First-principles data

With r2SCAN, we obtain for Li₂Mg₂O₆Te in C2/m, No. 12 a formation energy from the elements of -2.16 eV atom⁻¹.